Within MEAM (force field), B2 NiMn [Pm-3m, no. 221] (-0.5% equibiaxial strain in (001)) is found to have an energy relative to the unstrained cell of -0.868 meV/atom and a mean in-plane stress, positive in tension of 2.704 GPa. FeIr2Co [Pmmn, no. 59] was studied in PBEsol+DMFT, where its largest lasting moment of a d shell in the paramagnet equals 1.275 μB, its largest instantaneous moment of a d shell equals 2.140 μB and its mass enhancement of the quasiparticles equals 2.045. CuAg3V4O12 [Immm, no. 71] was studied in DFT (PBEsol), where its longest distance from Cu to its first shell of neighbours equals 1.993 Å. Within LAK, NbCoNi2Al4 [P4/mmm, no. 123] is found to have a magnetic moment of 0.23 μB per atom. Ga6S2OSe6 [Imm2, no. 44] was studied in HLE16, where its electron effective mass equals 0.35 electron masses. SmCoSi [P4/nmm, no. 129] (pressurized to 9 GPa) was studied in PBEsol+SOC, where its calculated band gap equals 0.00 eV. Within SCAN+rVV10, SnGe6Se3Te4 [R3m] (remark: doubtful: it includes the strain energy of another functional's geometry) is found to have a formation energy of -0.12 eV per atom. Within BLYP, infinite-layer CaCuO2 (shear strain of +5.4% between the [001] and [100] directions) is found to have a density of states within about 0.2 eV of the Fermi level of 0.191 states/eV per atom, a mean Fermi velocity of 6.374 10⁵ m/s, an energy relative to the unstrained cell of 3.797 meV/atom and a shear stress of 1.797 GPa.